Simulation summary

According to DFT (r2SCAN), BaAgPO4 in Pnma has a net magnetization of 0.00 μB/atom.